DFT results

[r2SCAN+rVV10] monoclinic KNb4Sb5O18 (Cm): mean atomic volume = 13.9 Å3/atom